Within PBEsol, with faces that a learned potential relaxed and DFT didn't, GeTa2O6 (space group C2/c) is found to have a formation energy of a 5 nm nanoparticle from MLIP-relaxed slabs (no DFT relaxation) of -2.445 eV/atom.

Within r2SCAN, with faces that a learned potential relaxed and DFT didn't, Cs2ZrW3O12 (space group P4332) is found to have a formation energy of a 5 nm nanoparticle from MLIP-relaxed slabs (no DFT relaxation) of -2.528 eV/atom.

KSn2Sb2 (space group R-3m) was studied in r2SCAN+rVV10, with faces that a learned potential relaxed and DFT didn't, where its formation energy of a 5 nm nanoparticle from MLIP-relaxed slabs (no DFT relaxation) equals -0.139 eV/atom.

Within r2SCAN, with faces that a learned potential relaxed and DFT didn't, Tm6RuTe2 (space group P-62m) (face: (0 0 1)) is found to have a formation energy of a 5 nm nanoparticle from MLIP-relaxed slabs (no DFT relaxation) of -0.643 eV/atom.

Within r2SCAN+rVV10, with faces that a learned potential relaxed and DFT didn't, Hf2Be2PbTe2 (space group Cmmm) is found to have a formation energy of a 5 nm nanoparticle from MLIP-relaxed slabs (no DFT relaxation) of -0.339 eV/atom.

CsHf12Sb4Te4 (space group Cmmm) was studied in r2SCAN+rVV10, with faces that a learned potential relaxed and DFT didn't, where its formation energy of a 5 nm nanoparticle from MLIP-relaxed slabs (no DFT relaxation) equals -0.416 eV/atom.

Within r2SCAN+U, with faces that a learned potential relaxed and DFT didn't, Y2Cu2O5 (space group Pna2_1) is found to have a formation energy of a 5 nm nanoparticle from MLIP-relaxed slabs (no DFT relaxation) of -2.410 eV/atom.

Within r2SCAN+rVV10, with faces that a learned potential relaxed and DFT didn't, LiAlAs4 (space group F222) is found to have a formation energy of a 5 nm nanoparticle from MLIP-relaxed slabs (no DFT relaxation) of -0.222 eV/atom.

Within PBEsol, with faces that a learned potential relaxed and DFT didn't, BaSrHf2Pd4 (space group P4/mmm) (face: (0 0 1)) is found to have a formation energy of a 5 nm nanoparticle from MLIP-relaxed slabs (no DFT relaxation) of -0.393 eV/atom.

Sn4As3 (space group R-3m) was studied in r2SCAN+rVV10, with faces that a learned potential relaxed and DFT didn't, where its formation energy of a 5 nm nanoparticle from MLIP-relaxed slabs (no DFT relaxation) equals 0.034 eV/atom.

Hg17Te2 (space group Pm) (face: (0 0 1)) was studied in r2SCAN+rVV10, with faces that a learned potential relaxed and DFT didn't, where its formation energy of a 5 nm nanoparticle from MLIP-relaxed slabs (no DFT relaxation) equals 0.091 eV/atom.

Within r2SCAN, with faces that a learned potential relaxed and DFT didn't, WB6O12 (space group R-3) is found to have a formation energy of a 5 nm nanoparticle from MLIP-relaxed slabs (no DFT relaxation) of -2.390 eV/atom.

Zr7Se12S2 (space group P-3) was studied in r2SCAN+rVV10, with faces that a learned potential relaxed and DFT didn't, where its formation energy of a 5 nm nanoparticle from MLIP-relaxed slabs (no DFT relaxation) equals -1.449 eV/atom.

CrMo7S14 (space group R3) was studied in r2SCAN+rVV10, with faces that a learned potential relaxed and DFT didn't, where its formation energy of a 5 nm nanoparticle from MLIP-relaxed slabs (no DFT relaxation) equals -0.762 eV/atom.

Within r2SCAN+rVV10, with faces that a learned potential relaxed and DFT didn't, BiO2 (space group P4/m) is found to have a formation energy of a 5 nm nanoparticle from MLIP-relaxed slabs (no DFT relaxation) of -0.934 eV/atom.

Cu3PSe4 (space group P-43m) was studied in r2SCAN+rVV10, with faces that a learned potential relaxed and DFT didn't, where its formation energy of a 5 nm nanoparticle from MLIP-relaxed slabs (no DFT relaxation) equals -0.093 eV/atom.

Within r2SCAN+rVV10, with faces that a learned potential relaxed and DFT didn't, Nb6Hg2Zn (space group I4/mmm) is found to have a formation energy of a 5 nm nanoparticle from MLIP-relaxed slabs (no DFT relaxation) of 0.294 eV/atom.

Within r2SCAN+D4, with faces that a learned potential relaxed and DFT didn't, Mo7S13 (space group Pmma) is found to have a formation energy of a 5 nm nanoparticle from MLIP-relaxed slabs (no DFT relaxation) of -0.781 eV/atom.

Within r2SCAN, with faces that a learned potential relaxed and DFT didn't, Zr4N5 (space group I4/m) is found to have a formation energy of a 5 nm nanoparticle from MLIP-relaxed slabs (no DFT relaxation) of -1.614 eV/atom.

Within PBEsol, with faces that a learned potential relaxed and DFT didn't, KGaSi2Te6 (space group I4/mcm) is found to have a formation energy of a 5 nm nanoparticle from MLIP-relaxed slabs (no DFT relaxation) of -0.196 eV/atom.

Within r2SCAN, with faces that a learned potential relaxed and DFT didn't, Pt4In (space group P4/m) is found to have a formation energy of a 5 nm nanoparticle from MLIP-relaxed slabs (no DFT relaxation) of -0.067 eV/atom.

PbGaSbO4 (space group P4_2/m) was studied in r2SCAN, with faces that a learned potential relaxed and DFT didn't, where its formation energy of a 5 nm nanoparticle from MLIP-relaxed slabs (no DFT relaxation) equals -1.539 eV/atom.

Within r2SCAN, with faces that a learned potential relaxed and DFT didn't, Hf3In2B4 (space group P-3m1) is found to have a formation energy of a 5 nm nanoparticle from MLIP-relaxed slabs (no DFT relaxation) of -0.548 eV/atom.

Tl2Ni3Fe3Te6 (space group P-6) was studied in r2SCAN, with faces that a learned potential relaxed and DFT didn't, where its formation energy of a 5 nm nanoparticle from MLIP-relaxed slabs (no DFT relaxation) equals -0.092 eV/atom.